Computed values

formula & system & method & remark & initial-state Zn 1s core-level binding energy shift relative to the Zn average in the defect-free film [eV] & initial-state Zn 1s core-level binding energy shift relative to the same atom in the defect-free structure [eV] \\
\hline
low-density a-InGaZnO$_{4}$ (ρ = 4.75 g/cm³) & Zn atom (bonded to 4 O; 2.59 Å from the defect) at interstitial H (charge +1; as a hydroxyl; nearest metals Ga at 2.4 Å, Zn at 2.6 Å, Ga at 3.2 Å, In at 3.2 Å and Ga at 3.4 Å) & r2SCAN meta-GGA & not checked against measurements; a learned potential made the glass; includes a lasting rearrangement of the glass; without the cell's charged background, about 0.2 eV higher per unit of positive charge; with the core hole its sign may differ & -0.52 & 0.12 \\